We ran r2SCANh on SnGe3S4 in #146 and found that its net magnetic moment μ is 0.0 μB per atom.
When Ge2SbAs3 in #26 is calculated with r2SCAN+rVV10, the net magnetic moment μ is 0.0 μB per atom.
We ran r2SCAN+rVV10 on Sr9HO8 in #139 and found that its net magnetic moment μ is 0.0 μB per atom.
We ran r2SCAN+rVV10 on MgZn2S3 in #44 and found that its net magnetic moment μ is 0.0 μB per atom.
When Sn4O7 in #14 is calculated with r2SCAN, the net magnetic moment μ is 0.0 μB per atom.
When Zr3B4N in #166 is calculated with r2SCAN, the net magnetic moment μ is 0.0 μB per atom.
We ran r2SCAN on Zr2Ru3SiTe in R3m and found that its net magnetic moment μ is 0.0 μB per atom.
When TaWAs2 in #187 is calculated with r2SCAN, the net magnetic moment μ is 0.0 μB per atom.
We ran r2SCAN+rVV10 on Ba3Ge in #63 and found that its net magnetic moment μ is 0.0 μB per atom.
When Cs4ZnSnSb2Te2 in #49 is calculated with HSE06, the net magnetic moment μ is 0.0 μB per atom.
We ran r2SCAN on RaThInP3 in #63 and found that its net magnetic moment μ is 0.0 μB per atom.
When TaVO5 in #62 is calculated with r2SCAN, the net magnetic moment μ is 0.0 μB per atom.
We ran r2SCAN on Li2SrTiSe4 in #121 and found that its net magnetic moment μ is 0.0 μB per atom.
We ran optB86b-vdW on Cs2Au6Br in #147 and found that its net magnetic moment μ is 0.0 μB per atom.
When Ti4C2N in #65 is calculated with r2SCAN, the net magnetic moment μ is 0.0 μB per atom.
We ran r2SCAN on Pd4SnAs in #62 and found that its net magnetic moment μ is 0.0 μB per atom.
When CaCu2O3 in #59 is calculated with r2SCAN+U+rVV10, the net magnetic moment μ is 0.0 μB per atom.
We ran PBEsol on Sc3B3N in R-3m and found that its net magnetic moment μ is 0.0 μB per atom.
We ran r2SCAN on BeSiO3 in #21 and found that its net magnetic moment μ is 0.0 μB per atom.
We ran r2SCAN on AgCu2Sc3Se6 in #157 and found that its net magnetic moment μ is 0.0 μB per atom.
We ran r2SCAN on CaAs2O6 in #62 and found that its net magnetic moment μ is 0.0 μB per atom.
We ran r2SCAN+rVV10 on Ag3Sc7O12 in P-31m and found that its net magnetic moment μ is 0.0 μB per atom.
When SrLa2Si6ON10 in #100 is calculated with r2SCAN, the net magnetic moment μ is 0.0 μB per atom.
When MgAl10N2O19 in C2/m is calculated with r2SCAN+rVV10, the net magnetic moment μ is 0.0 μB per atom.
When Ba3WO6 in #2 is calculated with r2SCAN+U, the net magnetic moment μ is 0.0 μB per atom.
We ran r2SCAN+rVV10 on NiPSe in Pbcn and found that its net magnetic moment μ is 0.0 μB per atom.
When MgSc3CrZr3N8 in #166 is calculated with r2SCAN (remark: the magnetic order is undecided), the net magnetic moment μ is 0.0 μB per atom.
When BeB4 in #87 is calculated with r2SCAN, the net magnetic moment μ is 0.0 μB per atom.
When V2MoRu in Fm-3m is calculated with r2SCAN, the net magnetic moment μ is 0.0 μB per atom.
When V5WSi2 in #115 is calculated with r2SCAN, the net magnetic moment μ is 0.0 μB per atom.
We ran r2SCAN on Mg4CuAg3Sb4 in #9 and found that its net magnetic moment μ is 0.0 μB per atom.
We ran r2SCAN+U on Be23CrO24 in #156 and found that its net magnetic moment μ is 0.0 μB per atom.